At the r2SCAN meta-GGA level, Sc at the (530)[001] Σ17 symmetric tilt GB in bcc Mo (solute on the Mo site 2.6 Å away from the interface plane, boundary area of 0.87 nm² per solute atom) (remark: this method missed its lab check) shows an energy change on moving the solute from a substitutional site in bulk Mo to the segregation site of 0.23 eV.
According to r2SCAN ΔSCF on r2SCAN+rVV10 geometries, a C atom (in a molecule with no bond to the surface; bonded to H, 2 C and Ru; one of 8 alike) of intact adsorbed Ru(EtCp)2 on Ru(0001), with a full layer of H in fcc hollows (coverage 0.99 per nm²) (remark: its lab check passed, but had no case like this; the hole is probably overscreened in this small cell) has a C 1s binding energy (referenced to the Fermi level, calibrated to one measured line) of 284.27 eV.
According to HSE06 on r2SCAN geometries, an O atom (of a hydroxyl; neighbours Zn at 1.92 Å (which has 4 O), In at 2.18 Å (7 O), In at 2.57 Å (6 O); H at 0.993 Å; 0.99 Å from the defect) at an O vacancy holding two H (charge +2; as one H on metal and a hydroxyl; the missing O was bonded to 1 In and 2 Zn; nearest metals Zn at 1.9 Å, Zn at 2.0 Å, In at 2.1 Å, In at 3.3 Å and Ga at 3.4 Å) in amorphous InGaZnO_x (In/Ga/Zn molar ratio 3/1/2) (remark: such values missed their lab check; a learned potential made the glass; the sign means little, as η is near 1) has an electric quadrupole coupling constant C_Q of the O-17 nucleus of -4.93 MHz and an electric field gradient asymmetry parameter of 0.96.
At the r2SCAN+rVV10//rev-vdW-DF2 level, Al(N(CH₃)₂)Cl₂* on Al-terminated Ni₂Al₃(10-11) (remark: the same calculation in rev-vdW-DF2 missed its lab check) shows an adsorption energy (negative values indicate binding) of -3.03 eV and an E_form (ref. Al(s), CH₄(g), NH₃(g), HCl(g), H₂(g)) of -3.41 eV.
At the transition-state theory on r2SCAN+rVV10 level, isolated Co(ads) at step B (triangular microfacet) of Au(111) (remark: this method missed its lab check on barriers) shows a rate constant k(25 °C) per path for terrace hops of 3.3e+10 s⁻¹ and a rate constant k(100 °C) per path for terrace hops of 7.2e+10 s⁻¹.
At the HISS level, the complex formed by substitutional O on the N site and a H interstitial (O_N–Hᵢ) in wurtzite AlN [P6₃mc, no. 186] (spin state with total moment 0 μB for defect charge +2 and 1 μB for defect charge +1, metastable form of the defect at charge +2) (remark: one charge is never the lowest (negative U); the pair isn't bound at some charges; one vibration describes it poorly; such values missed their lab check) shows an electron–phonon coupling strength (Huang–Rhys factor) in charge state +2, from the geometry of charge state +1 of 21, an effective vibrational quantum ħΩ at charge +2 along the generalized coordinate Q between charge states +2 and +1 of 199 meV and an effective vibrational quantum ħΩ at charge +1 along the generalized coordinate Q between charge states +2 and +1 of 73 meV.
According to optB88-vdW//rev-vdW-DF2, the reaction Rh(MeCp)(chd)* → Rh(cyclo[C(CH2)CHCHCHCH])(chd)* + H* on Rh(111) precovered with 5.7 NH per nm² (1.57 nm² cell, chd: 1,3-cyclohexadiene) (remark: the same calculation in rev-vdW-DF2 missed its lab check on clean surfaces' barriers; the barrier may be far too high, as the path may not begin at the reactant's lowest pose; it binds differently on the clean surface) has a TS energy shift, covered minus clean surface, gas-referenced of 1.18 eV.
According to rev-vdW-DF2, an ordered monolayer of the amine C10H6F17N (R-NH2 → RNH2*, R = 1H,1H,2H,2H-perfluorodecyl) on clean monoclinic ZrO₂(001) (remark: not checked against measurements; the surface may rebuild to a lower form; a small difference, which magnifies errors; at one density or more, includes a rearrangement of the surface) has a reaction energy per additional molecule as coverage goes from 1.86 to 2.48 nm⁻² (negative if favourable) of -2.4 eV and a reaction energy per additional molecule as coverage goes from 2.48 to 3.73 nm⁻² (negative if favourable) of -1.9 eV.
According to r2SCAN on HSE06 geometries, N on C's site next to S on C's site in C [Fd-3m] (charge 0, spin 1/2, about Cs symmetry, nucleus: C with 4 C at 1.53 to 1.57 Å, 2.89 Å from the atom with the most spin, mean of 2 alike) (remark: this charge is never the stable one; in a test radical the isotropic part was over 25% off the all-electron value) has an A_iso(¹³C) of 26.5 MHz and a ¹³C anisotropic hyperfine parameter b (A∥ = a + 2b) of 0.27 MHz.
According to r2SCAN-D4//ωB97X-D3(BJ), the exchange reaction MoO₂Br₂(g) + TiCl₄(g) → MoO₂BrCl(g) + TiBrCl₃(g) (remark: not checked against measurements; a lower saddle may exist) has a singlet TS enthalpy at 298 K with respect to the isolated reactants (step 1 of 2) of 30.6 kJ/mol.
At the rev-vdW-DF2 level, Si₂H₆(a) → SiH₃SiH₂(a) + H(a) on Si-terminated t-WSi₂(112) predosed to a coverage of 12.9 O atoms/nm² (1.24 nm² of surface per periodic cell) (remark: this method missed its lab check on clean surfaces' barriers; the surface itself rearranges; may include a further rebuilding of the surface) shows a reaction barrier measured from the adsorbed reactant of 1.32 eV, a reverse activation barrier from the separately adsorbed products of 1.51 eV and an energy of the activated complex relative to the reactant in the gas phase of 0.71 eV.
According to r2SCAN with HSE06 band edges, Sn on C's site in Si2CN4 [Aea2] (remark: the host's gap may be too narrow) has an E(-/0) - E_VBM of 2.77 eV, an E_CBM - E(-/0) of 3.01 eV, an E(2-/-) - E_VBM of 3.52 eV and an E_CBM - E(2-/-) of 2.25 eV.